{"compound": "NbFeP2", "space_group": "Pnma", "method": "r2SCAN", "dNN(Fe–P) [angstrom]": 2.27, "dNN(Nb–P) [angstrom]": 2.52}
{"compound": "AgAlF₆Li₂", "space_group": "R3, No. 146", "method": "r2SCAN", "dNN(Al–F) [angstrom]": 1.80, "dNN(Li–F) [angstrom]": 1.86, "dNN(Ag–F) [angstrom]": 2.34}
{"compound": "La2PdGa10", "space_group": "I4/mmm", "method": "r2SCAN", "unscreened Drude ħω_p [eV]": 3.45, "lowest principal unscreened plasma frequency [eV]": 2.30, "lowest-energy plasmon [eV]": 13.69, "plasmonic figure of merit −ε′/ε″ at 633 nm": 0.16, "solar absorptance at zero transmittance [%]": 36, "visible transmittance T_vis at a film thickness of 10 nm [%]": 16}
{"compound": "CsCl-type CeTe", "method": "r2SCAN+rVV10", "cerium 5d density of states at the Fermi energy per eV per cerium atom": 0.42, "cerium 4f density of states at the Fermi energy per eV per cerium atom": 0.88, "tellurium 5s density of states at the Fermi energy per eV per tellurium atom": 0.001, "tellurium 5p density of states at the Fermi energy per eV per tellurium atom": 0.033}
{"compound": "Ca3Pt2In", "space_group": "Immm", "method": "r2SCAN", "electronic DOS at the Fermi energy [per eV per atom]": 0.59}
{"compound": "RaSiSr", "space_group": "Pnma, No. 62", "method": "r2SCAN", "average Bader charge of Ra [e]": 1.11, "average Bader charge of Sr [e]": 1.26, "average Bader charge of Si [e]": -2.37}
{"compound": "TiTe", "space_group": "Pnma", "method": "r2SCAN", "plasma energy [eV]": 1.05, "square root of the mean-square Fermi velocity [×10⁵ m/s]": 1.34, "resistivity–mean free path product (ρλ) [×10⁻¹⁶ Ω m²]": 66.6, "lowest free-carrier plasma energy [eV]": 0.64, "largest intraband plasma frequency [eV]": 1.29, "best-axis ρλ [×10⁻¹⁶ Ω m²]": 42.1}
{"compound": "N₄SiTi₃", "space_group": "Pm3̄m, No. 221", "method": "r2SCAN", "imaginary part of the interband dielectric function at 3 eV": 5.3, "imaginary part of the interband dielectric function at 5 eV": 9.0}